| compound | functional | intraband plasma frequency [eV] | vF,rms [×10⁵ m/s] | λ × ρ0 [×10⁻¹⁶ Ω m²] | transport spin polarisation [%] |
|---|---|---|---|---|---|
| Cu13CrGe3S16 colusite | r2SCAN | 1.18 | 1.73 | 75.2 | -76 |